First-principles data

## Ag₂Al₄CoPt (P4mm, #99)
r2SCAN results
net magnetic moment μ: 0.11 Bohr magnetons per atom

## Ag₂Li₇ (P3̄1m, #162)
PBEsol results
B_0: 26 GPa

## ordered Sn₀.₅Si₆.₅Pb (P4̄2m, #111), (001) in-plane biaxial strain of +2.4%
r2SCAN results
strain energy: 10.99 meV per atom
mean in-plane stress σ_∥ (positive = tensile): 3.092 GPa

## BrCl₂Rb (R3̄m, #166)
PBEsol results
V/N: 29.4 Å3/atom

## CrCuO₄ (Cmcm, #63)
r2SCAN results
spin polarisation of the electronic states near the Fermi level: -94.97 %
largest on-site spin moment: 0.653 μ_B

## AgNi₄Sn (F4̄3m, #216)
PBEsol results
mass density: 9.862 g/cc
mean nearest-neighbor separation: 2.531 Å
lattice constant a: 6.773 Å
average distance from the Ni site to its 6 nearest neighbors: 2.395 Å

## Al₃Ta₂ (Cmcm, #63)
PBEsol results
V/N: 16.2 Å3/atom

## O₄Te₃U₄ (I4/mmm, #139), uniaxial [001] strain of +4.5%
PBEsol results
strain averaged over the two transverse directions: -1.122 %

## Ni₄SbZr (F4̄3m, #216)
r2SCAN results
net magnetic moment μ: 0.18 Bohr magnetons per atom

## Al₂N₄SnZn (Pm, #6)
r2SCAN results
average distance from the Al site to its 4 nearest neighbors: 1.929 Å

## CrBO4 (I-4)
r2SCAN-L results
calculated band-gap energy: 0.36 eV

## Au₃Cu₂ (P3̄m1, #164), uniaxial [112̄0] strain of +2.4%
r2SCAN results
calculated band-gap energy: 0.00 eV